## CoGa2O4 [Imma]
r2SCAN+U results
magnetization M: 0.00 μB per atom

## LiBa2EuCu4O8 [Amm2]
r2SCAN meta-GGA results
magnetization M: 0.00 μB per atom

## C7H5CuN5O3 [P-1]
r2SCAN+rVV10 results
magnetization M: 0.00 μB per atom

## Mn2AlC [P63/mmc]
r2SCAN meta-GGA results
magnetization M: 0.00 μB per atom

## C4H16Cl2CuN4O8 [P-1]
r2SCAN+U+rVV10 results
magnetization M: 0.03 μB per atom

## RhPd4Pt4 [I4/mmm]
r2SCAN meta-GGA results
magnetization M: 0.52 μB per atom

## Na2CuMnBr6 [P1]
r2SCAN+U+rVV10 results
magnetization M: 0.40 μB per atom

## Mg2MnAsO6 [P1]
r2SCAN+U results
magnetization M: 0.00 μB per atom

## Pd13Pt2 [P-1]
r2SCAN meta-GGA results
magnetization M: 0.43 μB per atom

## ZrNb2Te6 [C2/m]
r2SCAN+rVV10 results
magnetization M: 0.00 μB per atom

## AgV4Te8 [R-3m]
r2SCAN+rVV10 results
magnetization M: 0.00 μB per atom

## CsBaCrO4 [P21/m]
r2SCAN+U results
magnetization M: 0.14 μB per atom

## Sc3FeIn3Ge2 [P-62m]
r2SCAN meta-GGA results
magnetization M: 0.00 μB per atom

## PbCuCo2F8 [Cmmm]
r2SCAN+U results
magnetization M: 0.00 μB per atom

## Sr8ZnGa2 [C2/m]
r2SCAN meta-GGA results
magnetization M: 0.03 μB per atom

## Zr4Pd2In5 [P2/m]
r2SCAN meta-GGA results
magnetization M: 0.00 μB per atom